r2SCAN run on melt-quenched amorphous InGaZnO₄ (quench rate 270 K/ps), O atom (bonded to 2 In and 1 Ga; 3.80 Å from the defect) at interstitial H (charge -1; as a hydroxyl; nearest metals Ga at 2.4 Å, In at 2.6 Å, In at 2.6 Å, Zn at 3.0 Å and Ga at 3.2 Å) (remark: not checked against measurements; a learned potential made the glass; it may ionize in a larger cell; metals trap two of the electrons, and in HSE06 such forms are almost never as stable as charge +1; includes a lasting rearrangement of the glass; without the cell's charged background, about 0.2 eV higher per unit of positive charge; with the core hole its sign may differ) finished: initial-state O 1s core-level shift (CLS) from the mean O binding energy in the defect-free film = -0.23 eV, O 1s binding energy shift without final-state effects, relative to the same atom in the absence of the defect = 0.19 eV
r2SCAN run on a-Ga₂O₃, O atom (bonded to 3 Ga; 3.06 Å from the defect) at an O vacancy holding two H (charge 0; as two H on metals; the missing O was bonded to 4 Ga; nearest metals Ga at 1.8 Å, Ga at 2.1 Å, Ga at 2.2 Å, Ga at 2.3 Å and Ga at 3.2 Å) (remark: not checked against measurements; a learned potential made the glass; with the core hole its sign may differ) finished: initial-state O 1s core-level shift (CLS) from the mean O binding energy in the defect-free film = -0.04 eV, O 1s binding energy shift without final-state effects, relative to the same atom in the absence of the defect = -0.10 eV